With r2SCAN, we obtain for In2 Ni1 [I4/mcm, no. 140] a cell volume per atom of 19 Å³/atom.
With r2SCAN+rVV10, we obtain for Hg3 O5 Si1 [P-1, no. 2] a cell volume per atom of 16 Å³/atom.
With r2SCAN+rVV10, we obtain for PbCu2SiS4 [P3121] a cell volume per atom of 20 Å³/atom.
With r2SCAN, we obtain for Ca1 Rh1 Si1 [Pnma, no. 62] a cell volume per atom of 18 Å³/atom.